| formula | symmetry | case | method | computed E<sub>LUMO</sub> − E<sub>HOMO</sub> [eV] |
|---|---|---|---|---|
| SiN2 | Pa-3 | Pt substituting for Si, 12.5% Pt | GFN1-xTB (tight binding) | 2.668 |